Relaxed structures from a DFT study of these cases:
- the etch step (*Ge)2GeF2 + Br2(g) → (*Ge)GeBrF2 + *GeBr (Br2 breaking the Ge-Ge back bond; once the site has reacted with 1 F2) on Ge(111), with one F on each top Ge atom
- the etch step Br2(g) → Br (on a further Ge) + Br (on the site's own Ge), with the surface's Ge-Ge and Ge-Ge (the named bond) parted (the first reaction of Br2 near the Ge-Ge back bond of (*Ge)2GeF2; once the site has reacted with 1 F2) on Ge(111), with one F on each top Ge atom

They can include metastable forms and reference structures, such as a clean host or a free molecule. Learned potentials proposed many of the starting structures, and made any amorphous part.

A slab (F9Ge54H9), relaxed in r2SCAN+rVV10 with the first 27 atoms held:
72
Lattice="11.9997 0 0 -5.9999 10.3921 0 0 0 22.5" pbc="T T F"
H 0 0 6
H 4 0 6
H 8 0 6
H -2 3.464 6
H 2 3.464 6
H 6 3.464 6
H -4 6.928 6
H 0 6.928 6
H 4 6.928 6
Ge 0 0 7.541
Ge 4 0 7.541
Ge 8 0 7.541
Ge -2 3.464 7.541
Ge 2 3.464 7.541
Ge 6 3.464 7.541
Ge -4 6.928 7.541
Ge 0 6.928 7.541
Ge 4 6.928 7.541
Ge 0 2.309 8.358
Ge 4 2.309 8.358
Ge 8 2.309 8.358
Ge -2 5.773 8.358
Ge 2 5.773 8.358
Ge 6 5.773 8.358
Ge -4 9.237 8.358
Ge 0 9.237 8.358
Ge 4 9.237 8.358
Ge 0.003 2.307 10.792
Ge 4.003 2.308 10.795
Ge 8.002 2.308 10.793
Ge -1.997 5.77 10.794
Ge 2.004 5.772 10.793
Ge 6.005 5.77 10.793
Ge -3.999 9.235 10.793
Ge 0.004 9.235 10.793
Ge 4.002 9.235 10.793
Ge 2.004 1.151 11.615
Ge 6.006 1.152 11.613
Ge 10.004 1.153 11.612
Ge 0.006 4.616 11.614
Ge 4.006 4.617 11.614
Ge 8.005 4.616 11.615
Ge -1.996 8.08 11.613
Ge 2.005 8.079 11.617
Ge 6.003 8.078 11.615
Ge 2.007 1.153 14.063
Ge 6.001 1.153 14.061
Ge 10.004 1.152 14.059
Ge 0.005 4.615 14.062
Ge 4.005 4.619 14.064
Ge 8.006 4.614 14.063
Ge -1.994 8.079 14.06
Ge 2.006 8.082 14.066
Ge 6.007 8.079 14.064
Ge 8.004 0 14.804
Ge -1.992 3.459 14.808
Ge 2.006 3.462 14.806
Ge 6.006 3.46 14.806
Ge -3.992 6.923 14.806
Ge 0.007 6.923 14.803
Ge 4.008 6.926 14.811
Ge -5.993 10.388 14.802
Ge -1.994 10.388 14.809
F -1.987 3.451 16.542
F 2.007 3.461 16.541
F 6.014 3.46 16.541
F -3.985 6.923 16.541
F 0.009 6.92 16.536
F 4.014 6.92 16.546
F -5.99 10.386 16.536
F -1.988 10.384 16.544
F 2 10.391 16.538

A slab (F11Ge54H9), relaxed in r2SCAN+rVV10 with the first 27 atoms held:
74
Lattice="11.9997 0 0 -5.9999 10.3921 0 0 0 22.5" pbc="T T F"
H 0 0 6
H 4 0 6
H 8 0 6
H -2 3.464 6
H 2 3.464 6
H 6 3.464 6
H -4 6.928 6
H 0 6.928 6
H 4 6.928 6
Ge 0 0 7.541
Ge 4 0 7.541
Ge 8 0 7.541
Ge -2 3.464 7.541
Ge 2 3.464 7.541
Ge 6 3.464 7.541
Ge -4 6.928 7.541
Ge 0 6.928 7.541
Ge 4 6.928 7.541
Ge 0 2.309 8.358
Ge 4 2.309 8.358
Ge 8 2.309 8.358
Ge -2 5.773 8.358
Ge 2 5.773 8.358
Ge 6 5.773 8.358
Ge -4 9.237 8.358
Ge 0 9.237 8.358
Ge 4 9.237 8.358
Ge 4 2.183 10.726
Ge -0.007 2.327 10.796
Ge 8.011 2.327 10.796
Ge -1.999 5.795 10.797
Ge 2.023 5.771 10.802
Ge 5.98 5.768 10.802
Ge -4.039 9.209 10.811
Ge 0.041 9.211 10.811
Ge 4.001 9.25 10.819
Ge 4.002 4.465 11.434
Ge 1.98 1.141 11.594
Ge 6.025 1.143 11.593
Ge 10.004 1.174 11.644
Ge 0.008 4.643 11.61
Ge 7.999 4.642 11.613
Ge -1.997 8.109 11.614
Ge 2.041 8.074 11.708
Ge 5.964 8.072 11.708
F 4.008 6.261 13.544
Ge 4.007 4.457 13.835
Ge 2.032 1.307 14.028
Ge 5.979 1.307 14.027
Ge 10.005 1.242 14.102
Ge -0.018 4.742 14.06
Ge 8.029 4.742 14.062
Ge -1.994 8.197 14.062
Ge 1.97 8.243 14.188
Ge 6.04 8.244 14.187
Ge 4.007 0.125 14.795
Ge 0.071 0.182 14.842
Ge 7.94 0.181 14.839
Ge -1.993 3.56 14.825
Ge 1.978 3.606 14.813
Ge 6.035 3.605 14.812
Ge -3.97 7.04 14.857
Ge -0.017 7.039 14.857
Ge 4.006 7.652 15.381
F 4.006 6.051 16.085
F 4.009 0.1 16.528
F 2.059 3.573 16.539
F 5.956 3.566 16.538
F 0.175 0.282 16.568
F 7.84 0.279 16.566
F -1.989 3.563 16.558
F -3.913 6.957 16.587
F -0.071 6.953 16.588
F 4.007 8.655 16.794

A slab (F11Ge54H9), relaxed in r2SCAN+rVV10 with the first 27 atoms held:
74
Lattice="11.9997 0 0 -5.9999 10.3921 0 0 0 25" pbc="T T F"
H 0 0 6
H 4 0 6
H 8 0 6
H -2 3.464 6
H 2 3.464 6
H 6 3.464 6
H -4 6.928 6
H 0 6.928 6
H 4 6.928 6
Ge 0 0 7.541
Ge 4 0 7.541
Ge 8 0 7.541
Ge -2 3.464 7.541
Ge 2 3.464 7.541
Ge 6 3.464 7.541
Ge -4 6.928 7.541
Ge 0 6.928 7.541
Ge 4 6.928 7.541
Ge 0 2.309 8.358
Ge 4 2.309 8.358
Ge 8 2.309 8.358
Ge -2 5.773 8.358
Ge 2 5.773 8.358
Ge 6 5.773 8.358
Ge -4 9.237 8.358
Ge 0 9.237 8.358
Ge 4 9.237 8.358
Ge 4 2.183 10.726
Ge -0.007 2.327 10.795
Ge 8.011 2.326 10.795
Ge -1.999 5.794 10.796
Ge 2.023 5.77 10.802
Ge 5.98 5.767 10.801
Ge -4.039 9.208 10.811
Ge 0.041 9.21 10.811
Ge 4.001 9.249 10.818
Ge 4.003 4.464 11.434
Ge 1.98 1.14 11.593
Ge 6.025 1.143 11.592
Ge 10.004 1.172 11.642
Ge 0.008 4.642 11.609
Ge 7.999 4.641 11.611
Ge -1.997 8.108 11.612
Ge 2.041 8.073 11.707
Ge 5.964 8.071 11.708
F 4.01 6.262 13.54
Ge 4.006 4.457 13.835
Ge 2.032 1.306 14.027
Ge 5.98 1.306 14.026
Ge 10.005 1.24 14.099
Ge -0.018 4.741 14.058
Ge 8.028 4.741 14.061
Ge -1.994 8.195 14.059
Ge 1.97 8.24 14.187
Ge 6.041 8.243 14.187
Ge 4.007 0.124 14.791
Ge 0.071 0.181 14.84
Ge 7.941 0.179 14.835
Ge -1.993 3.558 14.821
Ge 1.977 3.606 14.812
Ge 6.034 3.604 14.811
Ge -3.969 7.038 14.855
Ge -0.018 7.037 14.855
Ge 4.005 7.649 15.381
F 4.006 6.046 16.081
F 4.01 0.097 16.524
F 2.057 3.573 16.538
F 5.956 3.564 16.537
F 0.172 0.28 16.567
F 7.843 0.277 16.563
F -1.988 3.56 16.554
F -3.91 6.955 16.585
F -0.074 6.95 16.586
F 4.006 8.645 16.799

A slab (Br2F11Ge54H9), relaxed in r2SCAN+rVV10 with the first 27 atoms held:
76
Lattice="11.9997 0 0 -5.9999 10.3921 0 0 0 25" pbc="T T F"
H 0 0 6
H 4 0 6
H 8 0 6
H -2 3.464 6
H 2 3.464 6
H 6 3.464 6
H -4 6.928 6
H 0 6.928 6
H 4 6.928 6
Ge 0 0 7.541
Ge 4 0 7.541
Ge 8 0 7.541
Ge -2 3.464 7.541
Ge 2 3.464 7.541
Ge 6 3.464 7.541
Ge -4 6.928 7.541
Ge 0 6.928 7.541
Ge 4 6.928 7.541
Ge 0 2.309 8.358
Ge 4 2.309 8.358
Ge 8 2.309 8.358
Ge -2 5.773 8.358
Ge 2 5.773 8.358
Ge 6 5.773 8.358
Ge -4 9.237 8.358
Ge 0 9.237 8.358
Ge 4 9.237 8.358
Ge 0.001 2.33 10.785
Ge 4.033 2.262 10.769
Ge 8.014 2.312 10.801
Ge 6.008 5.733 10.801
Ge -1.994 5.777 10.802
Ge 2.024 5.917 10.802
Ge -4.049 9.213 10.819
Ge 0.131 9.158 10.779
Ge 3.83 9.175 10.805
Ge 3.973 4.577 11.503
Ge 0.062 4.66 11.549
Ge -1.965 8.123 11.515
Ge 6.036 1.087 11.564
Ge 10.019 1.114 11.554
Ge 2.003 1.162 11.559
Ge 5.867 8.053 11.571
Ge 8.024 4.612 11.667
Ge 1.971 8.08 12.074
Ge 4.127 4.572 13.925
Ge -1.842 8.23 13.94
Ge 6.112 1.169 14.007
Ge 10.098 1.157 13.99
Ge 2.122 1.329 13.99
Ge 0.091 4.697 13.99
Ge 6.209 8.224 14.006
Ge 8.108 4.637 14.155
F 4.176 6.353 14.158
Ge -3.794 7.02 14.65
Ge 0.163 0.136 14.733
Ge 4.062 0.118 14.766
Ge -1.857 3.471 14.825
Ge 2.087 3.622 14.816
Ge 6.096 3.459 14.858
Ge -0.139 6.898 15.019
Ge 8.117 0.22 15.074
Ge 1.483 8.417 16.078
F -1.084 6.383 16.419
F -4.167 7.33 16.406
Ge 5.633 7.439 16.422
F 3.842 0.096 16.49
F 8.201 1.189 16.532
F 5.894 3.115 16.544
F -1.728 3.387 16.549
F 5.779 5.697 16.464
F -5.927 10.318 16.472
F 2.049 3.583 16.553
Br 3.094 6.97 17.098
Br 0.329 9.155 17.909
F 5.853 7.905 18.051

A slab (Br2F11Ge54H9), relaxed in r2SCAN+rVV10 with the first 27 atoms held:
76
Lattice="11.9997 0 0 -5.9999 10.3921 0 0 0 27.5" pbc="T T F"
H 0 0 6
H 4 0 6
H 8 0 6
H -2 3.464 6
H 2 3.464 6
H 6 3.464 6
H -4 6.928 6
H 0 6.928 6
H 4 6.928 6
Ge 0 0 7.541
Ge 4 0 7.541
Ge 8 0 7.541
Ge -2 3.464 7.541
Ge 2 3.464 7.541
Ge 6 3.464 7.541
Ge -4 6.928 7.541
Ge 0 6.928 7.541
Ge 4 6.928 7.541
Ge 0 2.309 8.358
Ge 4 2.309 8.358
Ge 8 2.309 8.358
Ge -2 5.773 8.358
Ge 2 5.773 8.358
Ge 6 5.773 8.358
Ge -4 9.237 8.358
Ge 0 9.237 8.358
Ge 4 9.237 8.358
Ge 4.003 2.192 10.726
Ge 0 2.319 10.786
Ge 8.013 2.327 10.795
Ge -1.999 5.791 10.793
Ge 2.024 5.788 10.809
Ge 5.983 5.768 10.803
Ge -4.041 9.209 10.806
Ge 0.046 9.211 10.816
Ge 3.986 9.241 10.826
Ge 4.001 4.474 11.438
Ge 1.987 1.139 11.589
Ge 6.025 1.146 11.59
Ge 10.01 1.17 11.627
Ge 0.013 4.633 11.581
Ge 8.001 4.64 11.617
Ge -1.999 8.109 11.598
Ge 5.961 8.073 11.701
Ge 2.029 8.082 11.777
F 3.925 6.261 13.58
Ge 4 4.456 13.84
Ge 2.034 1.288 14.024
Ge 5.978 1.317 14.022
Ge -0.011 4.713 14.017
Ge -1.997 8.196 14.038
Ge 10.017 1.232 14.076
Ge 8.039 4.736 14.069
Ge 6.04 8.226 14.175
Ge 1.951 8.253 14.308
Ge 4.017 0.118 14.789
Ge 0.074 0.166 14.837
Ge -1.982 3.544 14.815
Ge 1.976 3.586 14.805
Ge 6.035 3.615 14.817
Ge -0.054 6.992 14.834
Ge 7.948 0.225 14.859
Ge -3.964 7.038 14.85
Ge 4.031 7.656 15.419
F 4.044 6.07 16.146
F 4.029 0.074 16.522
F -1.951 3.547 16.547
F 2.033 3.576 16.533
F 5.949 3.569 16.543
F -0.312 6.729 16.544
F 0.204 0.321 16.557
F 7.929 0.537 16.564
F -3.906 6.976 16.582
F 4.185 8.713 16.785
Br 1.252 8.169 18.2
Br 2.567 9.51 19.51

A slab (Br2F11Ge54H9), relaxed in r2SCAN+rVV10 with the first 27 atoms held:
76
Lattice="11.9997 0 0 -5.9999 10.3921 0 0 0 27.5" pbc="T T F"
H 0 0 6
H 4 0 6
H 8 0 6
H -2 3.464 6
H 2 3.464 6
H 6 3.464 6
H -4 6.928 6
H 0 6.928 6
H 4 6.928 6
Ge 0 0 7.541
Ge 4 0 7.541
Ge 8 0 7.541
Ge -2 3.464 7.541
Ge 2 3.464 7.541
Ge 6 3.464 7.541
Ge -4 6.928 7.541
Ge 0 6.928 7.541
Ge 4 6.928 7.541
Ge 0 2.309 8.358
Ge 4 2.309 8.358
Ge 8 2.309 8.358
Ge -2 5.773 8.358
Ge 2 5.773 8.358
Ge 6 5.773 8.358
Ge -4 9.237 8.358
Ge 0 9.237 8.358
Ge 4 9.237 8.358
Ge 3.992 2.183 10.725
Ge -0.01 2.328 10.795
Ge 8.009 2.328 10.794
Ge -1.997 5.789 10.794
Ge 2.018 5.769 10.801
Ge 5.983 5.774 10.81
Ge -4.051 9.199 10.815
Ge 0.053 9.223 10.793
Ge 4.025 9.237 10.83
Ge 4.004 4.467 11.423
Ge 1.971 1.131 11.589
Ge 6.02 1.15 11.588
Ge 10.001 1.167 11.633
Ge 0.007 4.64 11.621
Ge 7.997 4.639 11.619
Ge -1.982 8.117 11.557
Ge 2.043 8.08 11.685
Ge 5.976 8.056 11.793
F 3.971 6.266 13.527
Ge 3.971 4.459 13.822
Ge 1.995 1.273 14.023
Ge 5.951 1.326 14.02
Ge -1.979 8.21 13.976
Ge 9.995 1.234 14.085
Ge -0.022 4.747 14.075
Ge 8.029 4.729 14.074
Ge 1.946 8.277 14.147
Ge 6.035 8.175 14.338
Ge 3.988 0.115 14.77
Ge 7.916 0.205 14.818
Ge -1.992 3.545 14.83
Ge 1.959 3.572 14.81
Ge 6.004 3.625 14.799
Ge -0.025 7.059 14.836
Ge 0.034 0.155 14.87
Ge -3.877 7.023 14.863
Ge 3.904 7.608 15.41
F 3.62 5.986 16.016
F 3.982 0.048 16.504
F 7.83 0.297 16.548
F 2.068 3.51 16.535
F 5.874 3.549 16.535
F -3.338 6.934 16.512
F 0.097 0.406 16.587
F -2.001 3.526 16.563
F -0.061 7.018 16.567
F 3.845 8.554 16.859
Br 6.091 6.053 17.961
Br 6.623 8.182 18.622

A slab (Br2F11Ge54H9), relaxed in r2SCAN+rVV10 with the first 27 atoms held:
76
Lattice="11.9997 0 0 -5.9999 10.3921 0 0 0 27.5" pbc="T T F"
H 0 0 6
H 4 0 6
H 8 0 6
H -2 3.464 6
H 2 3.464 6
H 6 3.464 6
H -4 6.928 6
H 0 6.928 6
H 4 6.928 6
Ge 0 0 7.541
Ge 4 0 7.541
Ge 8 0 7.541
Ge -2 3.464 7.541
Ge 2 3.464 7.541
Ge 6 3.464 7.541
Ge -4 6.928 7.541
Ge 0 6.928 7.541
Ge 4 6.928 7.541
Ge 0 2.309 8.358
Ge 4 2.309 8.358
Ge 8 2.309 8.358
Ge -2 5.773 8.358
Ge 2 5.773 8.358
Ge 6 5.773 8.358
Ge -4 9.237 8.358
Ge 0 9.237 8.358
Ge 4 9.237 8.358
Ge 3.997 2.193 10.726
Ge -0.01 2.327 10.795
Ge 8.006 2.316 10.786
Ge -1.998 5.791 10.793
Ge 2.02 5.77 10.803
Ge 5.981 5.782 10.809
Ge -4.043 9.207 10.816
Ge 0.044 9.212 10.803
Ge 4.02 9.238 10.827
Ge 4.004 4.474 11.441
Ge 1.979 1.142 11.587
Ge 6.017 1.143 11.587
Ge 10 1.167 11.631
Ge 0.006 4.641 11.614
Ge 7.996 4.629 11.582
Ge -1.993 8.11 11.594
Ge 2.043 8.076 11.697
Ge 5.979 8.074 11.777
F 4.067 6.261 13.589
Ge 4.012 4.454 13.844
Ge 2.032 1.314 14.02
Ge 5.973 1.297 14.02
Ge 8.024 4.718 14.016
Ge -1.991 8.197 14.032
Ge 9.989 1.234 14.083
Ge -0.027 4.738 14.065
Ge 1.964 8.232 14.168
Ge 6.064 8.238 14.307
Ge 3.998 0.118 14.785
Ge 0.062 0.211 14.842
Ge 7.929 0.17 14.832
Ge -2.005 3.549 14.814
Ge 1.976 3.612 14.818
Ge 6.041 3.592 14.806
Ge -0.024 7.039 14.848
Ge -3.918 6.99 14.85
Ge 3.97 7.67 15.41
F 3.958 6.098 16.164
F 3.982 0.079 16.519
F -2.019 3.539 16.546
F 2.057 3.563 16.543
F 5.985 3.574 16.534
F -3.594 6.697 16.528
F 7.787 0.328 16.551
F 0.115 0.477 16.568
F -0.067 6.974 16.58
F 3.806 8.755 16.757
Br 6.644 8.701 18.204
Br 6.944 6.754 19.376

A slab (Br2F11Ge54H9), relaxed in r2SCAN+rVV10 with the first 27 atoms held:
76
Lattice="11.9997 0 0 -5.9999 10.3921 0 0 0 25" pbc="T T F"
H 0 0 6
H 4 0 6
H 8 0 6
H -2 3.464 6
H 2 3.464 6
H 6 3.464 6
H -4 6.928 6
H 0 6.928 6
H 4 6.928 6
Ge 0 0 7.541
Ge 4 0 7.541
Ge 8 0 7.541
Ge -2 3.464 7.541
Ge 2 3.464 7.541
Ge 6 3.464 7.541
Ge -4 6.928 7.541
Ge 0 6.928 7.541
Ge 4 6.928 7.541
Ge 0 2.309 8.358
Ge 4 2.309 8.358
Ge 8 2.309 8.358
Ge -2 5.773 8.358
Ge 2 5.773 8.358
Ge 6 5.773 8.358
Ge -4 9.237 8.358
Ge 0 9.237 8.358
Ge 4 9.237 8.358
Ge 4.024 2.227 10.741
Ge -0.009 2.321 10.791
Ge 8.005 2.314 10.778
Ge 2.012 5.737 10.802
Ge -2.01 5.78 10.786
Ge 5.987 5.805 10.811
Ge -4.07 9.232 10.815
Ge 0.054 9.186 10.81
Ge 4.006 9.225 10.829
Ge 4.024 4.517 11.486
Ge -2.023 8.113 11.531
Ge 6.035 1.115 11.577
Ge 2.004 1.169 11.574
Ge 9.992 1.157 11.606
Ge -0.012 4.629 11.62
Ge 7.986 4.622 11.585
Ge 2.063 8.015 11.728
Ge 5.949 8.087 11.819
Ge 4.124 4.537 13.894
F 4.581 6.288 13.851
Ge -2.135 8.235 13.931
Ge 6.081 1.147 14.008
Ge 10.069 1.217 14.042
Ge 2.124 1.422 13.987
Ge 8.026 4.687 14.017
Ge -0.041 4.745 14.069
Ge 1.814 8.14 14.247
Ge 6.054 8.282 14.411
Ge 4.018 0.118 14.756
Ge 0.173 0.313 14.84
Ge 6.098 3.44 14.78
Ge -2 3.52 14.809
Ge 2.035 3.73 14.812
Ge -3.958 6.974 14.811
Ge -0.263 7.06 14.775
Ge 8.089 0.082 14.883
Br 2.696 6.809 16.013
F 4.008 0.045 16.486
F 0.095 0.877 16.481
F 6.047 3.338 16.511
F 9.95 3.504 16.538
F 2.123 3.602 16.536
F -3.593 6.689 16.486
F -0.444 7.029 16.501
F 7.905 0.276 16.59
Ge 5.324 7.989 16.763
F 6.817 8.796 17.178
F 4.184 9.179 17.271
Br 5.363 6.124 18.057

A slab (Br2F11Ge54H9), relaxed in r2SCAN+rVV10 with the first 27 atoms held:
76
Lattice="11.9997 0 0 -5.9999 10.3921 0 0 0 25" pbc="T T F"
H 0 0 6
H 4 0 6
H 8 0 6
H -2 3.464 6
H 2 3.464 6
H 6 3.464 6
H -4 6.928 6
H 0 6.928 6
H 4 6.928 6
Ge 0 0 7.541
Ge 4 0 7.541
Ge 8 0 7.541
Ge -2 3.464 7.541
Ge 2 3.464 7.541
Ge 6 3.464 7.541
Ge -4 6.928 7.541
Ge 0 6.928 7.541
Ge 4 6.928 7.541
Ge 0 2.309 8.358
Ge 4 2.309 8.358
Ge 8 2.309 8.358
Ge -2 5.773 8.358
Ge 2 5.773 8.358
Ge 6 5.773 8.358
Ge -4 9.237 8.358
Ge 0 9.237 8.358
Ge 4 9.237 8.358
Ge 4.021 2.226 10.751
Ge -0.006 2.33 10.791
Ge 8 2.311 10.777
Ge 2.012 5.732 10.8
Ge -2.018 5.785 10.787
Ge 5.983 5.802 10.809
Ge -4.071 9.238 10.816
Ge 0.053 9.191 10.812
Ge 4.014 9.222 10.826
Ge 4.022 4.516 11.501
Ge -2.025 8.119 11.531
Ge 6.034 1.117 11.597
Ge 1.997 1.174 11.599
Ge 9.996 1.161 11.586
Ge -0.018 4.638 11.622
Ge 7.98 4.617 11.582
Ge 2.066 8.011 11.709
Ge 5.957 8.08 11.813
F 4.571 6.315 13.845
Ge 4.123 4.565 13.916
Ge -2.164 8.245 13.93
Ge 6.07 1.169 14.038
Ge 10.066 1.233 14.014
Ge 2.122 1.456 14.023
Ge 8.008 4.689 14.012
Ge -0.059 4.767 14.073
Ge 1.808 8.137 14.215
Ge 6.055 8.307 14.391
Ge 4.007 0.121 14.771
Ge 8.097 0.076 14.846
Ge 0.162 0.305 14.803
Ge -2.013 3.528 14.801
Ge 6.087 3.464 14.818
Ge 2.022 3.773 14.821
Ge -3.965 6.958 14.838
Ge -0.28 7.084 14.779
Br 2.695 6.842 16.009
F -3.385 6.551 16.424
F 3.998 0.032 16.501
F -0.025 0.57 16.516
F 6.046 3.34 16.542
F 9.961 3.452 16.53
F 2.077 3.629 16.547
F -0.411 7.087 16.508
F 8.063 0.163 16.577
Ge 5.406 7.895 16.77
F 5.643 6.176 16.913
F 7.023 8.486 17.104
Br 4.242 8.721 18.526
